Computed values

A surface C atom (bonded to 3 H and Si; 0.8 Å below the surface's top heavy atom; one of 6 alike) of trimethylsilylated α-cristobalite SiO<sub>2</sub>(101) (2.4 OSiMe3/nm², 2.4 OH/nm²) was studied in r²SCAN+rVV10 (remark: one of several forms of this termination), where its internuclear distance of the carbon-hydrogen bond equals 1.09 Å and its internuclear distance of the carbon-silicon bond equals 1.86 Å.